Simulation summary

Calculations on ordered Ga0.2Al0.8Sb (space group Imm2) with r2SCAN meta-GGA yield a temperature coefficient of the conduction band edge at 300 K (fixed lattice) of -0.18 meV/K, a conduction band edge shift due to zero-point motion in a fixed cell of -21 meV and a CBM renormalization at 300 K without thermal expansion of -63 meV.
Calculations on NdTm3S6 (space group P21/m) with r2SCAN meta-GGA yield a temperature coefficient of the conduction band edge at 300 K (fixed lattice) of -0.11 meV/K, a conduction band edge shift due to zero-point motion in a fixed cell of -51 meV and a CBM renormalization at 300 K without thermal expansion of -70 meV.
With r2SCAN meta-GGA, we obtain for Ce1 Hf3 O8 (space group P1) a slope of the VB edge energy vs. temperature at T = 300 K in a fixed cell of 0.41 meV/K, a shift of the valence band top due to zero-point vibrations in a fixed cell of 241 meV and an electron–phonon renormalisation of the valence band maximum at 300 K with fixed lattice parameters of 310 meV.
Calculations on CsErCdTe3 (space group Cmcm) with r2SCAN meta-GGA yield a temperature coefficient of the conduction band edge at 300 K (fixed lattice) of -0.19 meV/K, a conduction band edge shift due to zero-point motion in a fixed cell of -37 meV and a CBM renormalization at 300 K without thermal expansion of -81 meV.